compound  symmetry  system  method  remark  result
reaction Rh(CH2CHCHCH2)(Cp)* → Rh(CH2CHCCH2)(Cp)* + H* on Rh(211) precovered with 1.7 (Cp) per nm²  -  1.78 nm² cell  rev-vdW-DF2  this method missed its lab check on clean surfaces' barriers; the layer rearranges into a higher form than its reference, and a lower one may exist; the search may have missed a lower arrangement of the layer; it binds differently on the clean surface  energy of the transition state less that on the clean surface, both relative to the gas 0.75 eV
an extra Ti atom in hydrogenated amorphous silicon nitride (SiN:H) with 20% H  -  charge +1, Fermi level at mid-gap, mean over cells' lowest sites  DD-PBE0 on r²SCAN geometries  not checked against measurements; the glass is a bond-switching model  solution energy (against a free Ti atom) -5.10 eV
B impurity at the fcc-Cu Σ13(320)[001] STGB  -  substituting for Cu 2.0 Å from the boundary plane, one solute atom per 0.69 nm²  r2SCAN  this method missed its lab check; the solute relaxes over 1 Å off that site  segregation energy from an interstitial site in bulk Cu (negative if bound) -0.77 eV
MgZnO2 (Pmc21) with 6.25% of the Zn sites occupied by Zr (1.3×10²¹ cm⁻³)  -  ordered alloy, periodic array of neutral dopants, at the undoped r2SCAN lattice, no spin-orbit coupling  r2SCAN  not checked against measurements  shift of the valence band edge on doping (aligned at the host's cores) -0.072 eV; spectral weight kept by the valence band edge 83 %; share of the valence band edge on Zr 0.1 %
V_Si near the interface of SiO2 on the polar faces of 4H-SiC, model 3  -  5.8 Å into the 4H-SiC from interface 1, the Si face, (0001), of 4H-SiC against SiO2, at a site bonded to 4 C  HSE06  one site in one model; one charge is only metastable; this method missed its lab check  vertical level above valence band of 4H-SiC (charge -3 to -4) 3.86 eV; relaxation energy after the vertical transition (charge -3 to -4) 0.38 eV; vertical level above valence band of 4H-SiC (charge -4 to -3) 3.09 eV; relaxation energy after the vertical transition (charge -4 to -3) 0.39 eV; mass-weighted displacement ΔQ between the charge states (-3/-4) 1.2 amu^½ Å
Ru2Al3  I4/mmm  Sb on the Ru site, rich limits set by the pure elements or spontaneous vacancies, ignoring other compounds  optB86b-vdW on r²SCAN geometries  not checked against measurements  solution energy (Ru-rich, Sb from bulk Sb) 3.15 eV; solution energy (Al-rich, Sb from bulk Sb) 1.48 eV
Al(CH3)3F* → Al(CH3)3* + F* on D0₂₃-ZrAl3(110), Al-terminated  -  -  harmonic transition-state theory on optB88-vdW//rev-vdW-DF2  the same calculation in rev-vdW-DF2 missed its lab check on barriers  log10 of the forward rate constant in s⁻¹ (200 °C) 1.2; log10 of the forward rate constant in s⁻¹ (300 °C) 3.1; log10 of the forward rate constant in s⁻¹ (400 °C) 4.5; log10 of the backward rate constant in s⁻¹ (300 °C, per site at unit coverages) 2.8
aqueous conversion of [Sb(C2H4NO2)2(OH)(H2O)] (distorted pentagonal pyramidal, singlet, ligand bound by 2 amine N and 2 carboxyl O) to [Sb(C2H4NO2)2(OH)] (square pyramidal, singlet, ligand bound by 2 amine N and 2 carboxyl O)  -  balanced by liquid water; ligand, in any protonation state: glycinate  PBE0-D3(BJ)/SMD//B3LYP-D4 with no outer waters  not checked against measurements  standard Gibbs energy change at 25 °C -7.9 kJ/mol
c(4×4)β reconstruction of clean AlAs(001)  -  reaction HCl(g) → Cl* + H* (dissociative adsorption) at the two atoms of one dimer (bare As and bare As), the dimer is the middle one of its block, 1.28 nm² cell  r²SCAN+rVV10  its k-points omit Γ, so the gap may be too wide  theoretical gap of the thin slab with its surface states (before the step) 1.17 eV; theoretical gap of the thin slab with its surface states (at the transition state) 1.00 eV; theoretical gap of the thin slab with its surface states (with the products adsorbed) 0.89 eV
hexagonal La2O3  P-3m1  Ti on La's site, net spin 1 μB at charge 0 and 0 μB at charge -1, in a metastable form at charge 0  DD-r²SCAN  the spin is unsure; a lower electronic state was found  transition level above valence band (0/-1) 5.15 eV; transition level below conduction band (0/-1) 0.89 eV
GaF3(01-12) (5-fold-coordinated site)  -  ligand transfer F* + SiCl3(CH3) → Cl* + SiFCl2(CH3), which hands Cl to a top Ga atom (originally bonded to 5 F), 2.01 nm² cell  r²SCAN+rVV10  not checked against measurements  energy of the most strongly bound state found (relative to the separated reactants) -1.63 eV
NaCl-type AlN with 16.7% Li and 16.7% Ta substitution on the cation sublattice  -  stress-free, one quasi-random Al32Li8Ta8N48 cell  r²SCAN+rVV10  not checked against measurements  lattice constant a 4.137 Å
interstitial O near the interface of amorphous SiO2 on amorphous InGaZnO4  -  1.8 Å into the amorphous InGaZnO4 from interface 1, bonded to 1 In + 1 Si + 1 Zn at charge +2, bonded to 1 In + 1 Si + 1 Zn at charge -2  HISS  one site in one model; shallow levels aren't counted; includes a wider rearrangement of the stack; the defect moves or rebonds away from this site; its depth differs with its charge  stable charge with the Fermi level at the VBM of amorphous InGaZnO4 2 e; stable charge with the Fermi level at the CBM of amorphous InGaZnO4 -2 e
amorphous GaZnO_x (Ga/Zn = 1/2)  -  O atom (of a hydroxyl; neighbours Ga at 1.88 Å (which has 4 O), Zn at 1.99 Å (4 O); H at 0.989 Å; 0.99 Å from the defect) at interstitial H (charge +1; as a hydroxyl; nearest metals Ga at 2.4 Å, Zn at 2.4 Å, Zn at 2.4 Å, Zn at 2.7 Å and Zn at 2.9 Å), 1 eV broadening, energy scale calibrated to ZnO's measured peak  r²SCAN with a full core hole  such values missed their lab check; a learned potential made the glass; includes a lasting rearrangement of the glass  onset of the O K-edge absorption (where the cross-section reaches 0.25 Mb) 533.94 eV; centroid of the O K-edge absorption (over 528 to 548 eV) 539.69 eV; peak energy of the O K-edge absorption (the only peak) 538.6 eV
Si–O bond scission in Si(CH3)(OH)2-OSiH3, a molecular model of low-k organosilicate glass, via acidic hydrolysis with H3O⁺ in water  -  2 further explicit waters, etchant at 1 mol/L, associative path  r²SCAN-D4/SMD//B3LYP-D4  this method missed its lab check; the change with temperature is unreliable; probably too high, as the hydronium must stay beside the bond  log10 of the Eyring rate per bond in s⁻¹ (80 °C, 1 mol/L of etchant) -1.5; log10 of the Eyring rate per bond in s⁻¹ (160 °C, 1 mol/L of etchant) -0.5
ordered Hf0.5Zr0.5O2  Pc  complex formed by W on the Hf site and interstitial H, polar orthorhombic phase, Hf and Zr in alternate (001) planes, charge +1, spin 1, about C1 symmetry, nucleus: O with 1 H at 0.97 Å, 1 W at 2.13 Å, 1 Hf at 2.27 Å and 1 Zr at 2.36 Å, 2.13 Å from the atom with the most spin  r²SCAN on HSE06 geometries  -  quadrupole coupling eQVzz/h of ¹⁷O -5.79 MHz; net spin on the atom (in its Voronoi cell) 0.046 electrons
CH3OH(ads) → CH3O(ads) + H(ads) on the Ir(100) surface  -  -  RPBE//rev-vdW-DF2  -  activation barrier from the adsorbed reactant 0.68 eV; energy of the transition state relative to the gas-phase reactant 0.55 eV
gas-phase dissociation Ge(NH2)(dmamp)⁺ → Ge(dmamp)⁺ + NH2  -  dmamp: 1-dimethylamino-2-methyl-2-propoxo  ωB97M-V//ωB97X-D3(BJ)  not checked against measurements  dissociation energy at 0 K 1.55 eV
ScAl  Pm-3m  Ge diffusion via vacancies, starting from Ge on Sc's site and a vacancy of Sc, whose lowest pair has Ge moved to Al's site  r2SCAN  -  Bader charge of Ge (at the transition state) -1.72 e; magnetic moment of Ge (at the transition state) 0 μB; relaxation volume (at the transition state) -13.2 Å³; shortest Ge-Sc distance (at the transition state) 2.80 Å; shortest Ge-Al distance (at the transition state) 2.85 Å
SiCl3CH3(ads) → SiCl2CH3(ads) + Cl(ads) on the Co(0001) surface  -  -  RPBE//rev-vdW-DF2  further bonds break past the saddle  energy of the transition state relative to the gas-phase reactant 1.38 eV
amorphous In-Ga-Zn oxide (In:Ga:Zn = 2:3:1)  -  O vacancy holding one H (charge 0; as H on metal; the missing O was bonded to 2 In and 2 Ga; nearest metals Ga at 2.0 Å, Ga at 2.0 Å, In at 2.5 Å, In at 2.5 Å and In at 3.5 Å)  HSE06 on r²SCAN geometries  not checked against measurements; a learned potential made the glass; this form is never the stable one in HSE06  standard deviation of the whole ESR pattern from In, Ga and H hyperfine splittings 129.8 mT; standard deviation of the whole ESR pattern from In, Ga and H hyperfine splittings (without the nucleus that adds most) 24.3 mT; participation ratio of the spin (as a share of a cell of about 170 atoms) 0.027
second transition state in the aqueous cleavage of the Si-O bond of Si(OSiH3)3-OH (a cluster model of SiO2) by water (helped by acetic acid)  -  3 further explicit waters, etchant at 1 mol/L, associative path; at this point: Si-O breaks and 2 H transfers  ωB97M-V/SMD//B3LYP-D4  -  Si-O Wiberg bond order (bond to the leaving group) 0.46; intrinsic atomic orbital charge on the central Si 1.89 e; intrinsic atomic orbital charge on the leaving O -0.77 e
silicon  -  complex formed by a substitutional S impurity and a substitutional Se impurity, charge +1, spin 1/2, about C3v symmetry, nucleus: Si with 1 S at 2.29 Å and 3 Si at 2.33 to 2.36 Å, with the most spin, mean of 3 alike  PBEsol on HSE06 geometries  probably depends on the cell's size; sensitive to the k-mesh  net spin on the atom (in its Voronoi cell) 0.048 electrons
quartz-type germania  -  Mg on the Ge site, net spin 0 μB at charge 0 and 1 μB at charge -1, in a metastable form at charge 0  HISS  it has rearranged away from the named sites; this method missed its lab check  transition level above valence band (0/-1) 2.61 eV; transition level below conduction band (0/-1) 4.30 eV